Simulation summary

With LAK on r2SCAN geometries, we obtain for an H atom (neighbours Zn at 1.73 Å (which has 4 O), Zn at 1.76 Å (3 O); nearest O at 2.38 and 2.59 Å) at interstitial H (charge 0; as H on metal; nearest metals Zn at 1.7 Å, Zn at 1.8 Å, Ga at 2.6 Å, Ga at 3.3 Å and Zn at 3.3 Å) in amorphous InGaZnO₄ with a low mass density of 5.53 g cm⁻³ (remark: a learned potential made the glass; this form is never the stable one in HSE06) a s-orbital spin population in the atom's PAW sphere of 0.154 electrons.